MnTiTeO₆ (P3̄1c, trigonal)
functional: r2SCAN+U
upper limit of the phonon spectrum: 721 cm^-1
highest LO phonon frequency at Γ: 721 cm^-1
average phonon frequency: 388 cm^-1
Debye temperature θ_D from the average phonon frequency: 744 K
width of the largest phonon bandgap: 26 cm^-1
vibrational zero-point energy: 72.1 meV atom⁻¹